DFT results

Crystal & Symmetry & System & Method & Mean interatomic distance between bismuth and its 7 nearest neighbouring atoms [angstrom] \\
\hline
BiSnNi4Sb2 & Pmm2, #25 & 1:1 superlattice & r2SCAN meta-GGA & 2.797 \\